First-principles data

tetragonal In₅Bi₂Te (I4/mcm), (114) slab; r²SCAN+rVV10; surface energy: 0.4 J/m²
AlF3 (Pm-3m), (210) surface; r2SCAN; surface energy: 1.0 J/m²
Pd13Te2 (C2/m), (10-1) surface; r2SCAN; surface energy: 1.3 J/m²
orthorhombic Mn₃O₅(OH) (Pnma), (001) slab; r2SCAN; surface energy: 0.8 J/m²
cubic strontium nitrate (Pa3̄), (221) slab; r2SCAN; surface energy: 0.3 J/m²
Ba2HfS4 (I4/mmm), (110) surface; r²SCAN+rVV10; surface energy: 0.7 J/m²
trigonal TbScAgGa₃ (P3m1), (112̄0) slab; r2SCAN; surface energy: 1.4 J/m²
hexagonal CaCd₄O₅ (P6̄m2), (101̄1) slab; r2SCAN; surface energy: 0.9 J/m²
Ca3CdTe4 (P-43m), (211) surface; r2SCAN; surface energy: 0.4 J/m²
orthorhombic RbPd₄S₂ (Cmmm), (010) slab; r2SCAN; surface energy: 0.3 J/m²
triclinic FeSi₄P₄ (P1), (101) slab, spin polarisation off; r2SCAN (remark: may be polar); surface energy: 1.4 J/m²
cubic Ru₃Ge₇ (Im3̄m), (321) slab; r2SCAN; surface energy: 1.3 J/m²
monoclinic SnSiO₃ (P2/c), (100) slab; r²SCAN+rVV10 (remark: perhaps lowered by a distortion); surface energy: 0.7 J/m²
orthorhombic hydrogen chloride (Cmc2₁), (310) slab; r²SCAN+rVV10; surface energy: 0.1 J/m²
orthorhombic LaNiSi₂ (Cmcm), (111) slab, spin polarisation off; PBEsol; surface energy: 1.5 J/m²
monoclinic rubidium ozonide (P2₁/c), (001) slab; r2SCAN (remark: may be polar); surface energy: 0.1 J/m²